compound, symmetry, method, remark, net magnetic moment [μB per atom]
Bi2O3, C2/m, r2SCAN, -, 0.0
NaDyTi2O6, Pmn21, r2SCAN, 4f moments left out, 0.0
SnBrF, #129, r2SCAN+rVV10, -, 0.0
LiK2BAs2, #66, r2SCAN+rVV10, -, 0.0
BeRu2Ti, #225, PBE, -, 0.0
AlCo2Si, #225, r2SCAN, -, 0.3
WVP2, #164, r2SCAN, -, 0.0
SrGeTeO6, P312, HSE06, -, 0.0
Ga2IBr, #8, r2SCAN+D4, -, 0.0
AlB2-type lutetium diboride, -, r2SCAN, -, 0.0
Al3CuNiCo, #10, PBE, -, 0.0
PtMoW2, #11, r2SCAN, -, 0.0
SnAg3, #194, r2SCAN, -, 0.0
Th2SrBaN4, #194, r2SCAN+rVV10, -, 0.0
dicalcium nitride (Ca2N), #164, r2SCAN+rVV10, -, 0.0
IrZrHf, #69, r2SCAN+rVV10, -, 0.0
Ca2NiCu3Si4, P-4m2, r2SCAN, -, 0.0
YLaB2N2, #38, r2SCAN, -, 0.0
NbCuCs2Te4, #70, r2SCAN+rVV10, -, 0.0
pyrite-type palladium diarsenide, -, r2SCAN+rVV10, -, 0.0
tellurium dioxide (TeO2), #62, r2SCAN, -, 0.0
perovskite-type RbNbO3, Amm2, r2SCAN, -, 0.0
W4LaNa5O16, #88, r2SCAN, -, 0.0
Tc4LaCaSi4, #65, r2SCAN, the magnetic order is undecided, 0.0